Si0.5Ge0.5(100)-(2×1), with one H on each dimer atom, etch step (*Ge)2(*SiH)Ge• + CH2F2(g) → (*Ge)2(*SiH)GeF + CH2F(g) (the dangling bond taking F from CH2F2), 1.22 nm² cell / r2SCAN+rVV10 (remark: one random arrangement of the alloy) / length of the new Ge-F bond in the product: 1.77 Å